{"formula": "the gas-phase reaction Be(OH)2 → Be(OH) + OH", "xc": "PBE0-D3(BJ)", "interatomic distance from beryllium to the oxygen atom of the leaving ligand in the reactant [Å]": 1.425, "cumulative Wiberg-Mayer bond order of the leaving ligand to the remaining fragment": 0.44, "inverse compliance constant of the breaking bond [N/m]": 444, "atoms-in-molecules (AIM) charge on the leaving ligand in the reactant [e]": -0.87, "non-ZPE-corrected dissociation energy to fragments in their unrelaxed geometries [kJ mol⁻¹]": 567}